Simulation summary

PBE+D3(BJ) gives PtS4Ti in C2/m a lattice constant a of 12.25 Å, a lattice constant b of 3.456 Å, a lattice constant c of 5.786 Å, a density of 5.612 g/cm³, a mean distance to the nearest neighbour of 2.407 Å and a β of the conventional cell of 116.3 °.
PBE+D3(BJ) gives W4S5Te3 in Cm (-3.6% biaxial strain in the (100) plane) a lattice constant a of 26.87 Å, a lattice constant b of 3.162 Å, a lattice constant c of 5.415 Å, a density of 9.344 g/cm³, a mean distance to the nearest neighbour of 2.464 Å and a shortest distance from W to its first shell of neighbours of 2.372 Å.
DFT-PBE gives CoB in Cmcm (-1.2% uniaxial strain along [100]) a lattice constant a of 2.826 Å, a lattice constant b of 7.212 Å, a lattice constant c of 3.050 Å, a density of 7.450 g/cm³, a mean distance to the nearest neighbour of 1.965 Å and a shortest distance from B to its first shell of neighbours of 1.851 Å. In the lab, unstrained CoB (Pnma) shows a density of 7.25 g/cm³ (291 K).
DFT-PBEsol gives Si5C3Ge2 in R3m a lattice constant a of 3.044 Å, a lattice constant c of 50.50 Å, a density of 3.954 g/cm³, a mean distance to the nearest neighbour of 2.085 Å, a shortest distance from Ge to its first shell of neighbours of 2.458 Å and a longest distance from Ge to its first shell of neighbours of 3.044 Å.